First-principles data

DD-PBE0 on HSE06 geometries predicts that the Hf–Cu complex (Hf_Si–Cu_i) in alpha-quartz SiO2 (charge +2, spin 1/2, about C1 symmetry, nucleus: Cu with 4 O at 1.89 to 2.24 Å, part of the defect and with the most spin) (remark: not checked against measurements) has a ⁶³Cu NQCC (eQV_zz/h) of -89.7 MHz.
PBEsol on HSE06 geometries predicts that the Y–Cu complex (Y_Hf–Cu_i) in m-HfO2 (charge +1, spin 1/2, about C1 symmetry, nucleus: Cu with 4 O at 1.90 to 1.92 Å and 2 Hf at 2.55 Å, part of the defect and with the most spin) (remark: not checked against measurements) has a ⁶³Cu NQCC (eQV_zz/h) of -11.7 MHz.